At the PET-OMat-S (machine-learned potential) level, ordered MgGeS<sub>1.5</sub>Se<sub>0.5</sub> (space group R-3m) shows a min. optical phonon freq. at Γ (imag. as negative) of -33.69 1/cm.
According to PET-MAD-S 1.6 (machine-learned potential), MgPb<sub>2</sub>S<sub>2</sub>Se<sub>2</sub>Sn (space group Pm) has a min. optical phonon freq. at Γ (imag. as negative) of 25.09 1/cm.
According to PBEsol, CoHf<sub>3</sub>Sb<sub>2</sub>Sc<sub>3</sub> (space group P-62m) has a min. optical phonon freq. at Γ (imag. as negative) of 82.57 1/cm.
According to SevenNet-l3i5 (machine-learned potential), O<sub>8</sub>TaTi<sub>2</sub>Zr (space group P422) has a min. optical phonon freq. at Γ (imag. as negative) of -83.46 1/cm.
At the PBEsol level, Ir<sub>2</sub>PdZr (space group P4/mmm) shows a min. optical phonon freq. at Γ (imag. as negative) of 127.5 1/cm.
At the r2SCAN level, SeTi (space group P6<sub>3</sub>/mmc) (lattice parameters set to TiPo values) shows a min. optical phonon freq. at Γ (imag. as negative) of -65.56 1/cm.
At the PBEsol level, OSbTe (space group I4/mmm) shows a min. optical phonon freq. at Γ (imag. as negative) of -78.25 1/cm.
According to PBEsol, ordered Ga<sub>0.8</sub>Al<sub>0.2</sub>As (space group I-4) (biaxial ε<sub>∥</sub> = +1%, (001) plane) has a min. optical phonon freq. at Γ (imag. as negative) of 85.78 1/cm.
At the PET-MAD-S 1.6 (machine-learned potential) level, Hf2Rh3 (space group I4/mmm) shows a min. optical phonon freq. at Γ (imag. as negative) of 66.12 1/cm.
At the MACE-MPA-0 (machine-learned potential) level, LaGdGeN2O2 (space group P3m1) shows a min. optical phonon freq. at Γ (imag. as negative) of 83.13 1/cm.
At the PET-MAD-S 1.6 (machine-learned potential) level, Sc<sub>2</sub>SeTl (space group R3m) shows a min. optical phonon freq. at Γ (imag. as negative) of 63.71 1/cm.
At the MACE-MPA-0 (machine-learned potential) level, CdCl<sub>6</sub>RbSb (space group P312) shows a min. optical phonon freq. at Γ (imag. as negative) of 22.32 1/cm.
According to PBEsol, HgLi<sub>2</sub>SSe<sub>3</sub>Si (space group Cm) has a min. optical phonon freq. at Γ (imag. as negative) of 40.53 1/cm.
According to PBEsol, Ag<sub>2</sub>AuF<sub>6</sub>Ga (space group C2/m) has a min. optical phonon freq. at Γ (imag. as negative) of 61.29 1/cm.
At the SevenNet-0 (machine-learned potential) level, Mn<sub>4</sub>RuZr<sub>5</sub> (space group P4/mmm) shows a min. optical phonon freq. at Γ (imag. as negative) of 33.49 1/cm.
At the PET-OMat-S (machine-learned potential) level, AlBa<sub>2</sub>Co (space group R3m) shows a min. optical phonon freq. at Γ (imag. as negative) of 41.95 1/cm.
According to HSE06, AlBN<sub>2</sub> (space group R3m) (lattice parameters set to GaBN<sub>2</sub> values) has a min. optical phonon freq. at Γ (imag. as negative) of 318.4 1/cm.
At the r2SCAN level, CdCl<sub>6</sub>Sn (space group P312) shows a min. optical phonon freq. at Γ (imag. as negative) of 58.71 1/cm.
At the SevenNet-l3i5 (machine-learned potential) level, Co<sub>3</sub>MoSi<sub>2</sub> (space group P4/mmm) shows a min. optical phonon freq. at Γ (imag. as negative) of 90.83 1/cm.
At the PET-OMat-S+D3(BJ) (machine-learned potential) level, gray As (biaxially strained by +2.4% in the (0001) plane, cell otherwise fixed) shows a min. optical phonon freq. at Γ (imag. as negative) of 164.5 1/cm.
At the PET-OMat-S (machine-learned potential) level, Zr8Zn2GaPd (space group P422) shows a min. optical phonon freq. at Γ (imag. as negative) of 72.82 1/cm.
At the PET-OMat-S (machine-learned potential) level, SSe<sub>5</sub>Sn<sub>7</sub>Te (space group R3m) shows a min. optical phonon freq. at Γ (imag. as negative) of -43.09 1/cm.
At the SevenNet-0 (machine-learned potential) level, GaMg<sub>2</sub>O<sub>8</sub>Sc<sub>3</sub> (space group R-3m) shows a min. optical phonon freq. at Γ (imag. as negative) of 116.1 1/cm.
According to LDA, Hf<sub>2</sub>Sn (space group P6<sub>3</sub>/mmc) has a min. optical phonon freq. at Γ (imag. as negative) of 53.58 1/cm.
According to SevenNet-0 (machine-learned potential), CuIrNi<sub>6</sub> (space group P4/mmm) has a min. optical phonon freq. at Γ (imag. as negative) of 113.3 1/cm.
At the PBEsol level, F<sub>6</sub>HfLi<sub>2</sub> (space group P-31m) (6 GPa) shows a min. optical phonon freq. at Γ (imag. as negative) of 141.0 1/cm, an average ε<sub>∞</sub> of 2.401, a zero-frequency electronic refractive index (directional average) of 1.549 and a Δn (n<sub>e</sub> − n<sub>o</sub>) of 0.004.
According to EAM (force field), Fe<sub>3</sub>NiZr<sub>2</sub> (space group R-3m) (remark: not the ground state) has a min. optical phonon freq. at Γ (imag. as negative) of 146.3 1/cm.
At the PET-MAD-S 1.6+D3(BJ) (machine-learned potential) level, C<sub>14</sub>H<sub>16</sub>N<sub>2</sub>O<sub>6</sub> (space group P-1) shows a min. optical phonon freq. at Γ (imag. as negative) of 47.89 1/cm.
At the PBEsol level, Ga<sub>3</sub>Ru<sub>7</sub> (space group C2/m) shows a min. optical phonon freq. at Γ (imag. as negative) of -46.64 1/cm.
At the SevenNet-l3i5 (machine-learned potential) level, BPt<sub>6</sub>V<sub>2</sub> (space group Fm-3m) shows a min. optical phonon freq. at Γ (imag. as negative) of 20.70 1/cm.
At the r2SCAN level, Ca<sub>2</sub>F<sub>2</sub>Te (space group P-3m1) shows a min. optical phonon freq. at Γ (imag. as negative) of 122.8 1/cm, an average ε<sub>∞</sub> of 3.864 and a zero-frequency electronic refractive index (directional average) of 1.966.
At the PBEsol level, Cd<sub>15</sub>Pt (space group P-6m2) shows a min. optical phonon freq. at Γ (imag. as negative) of 39.05 1/cm.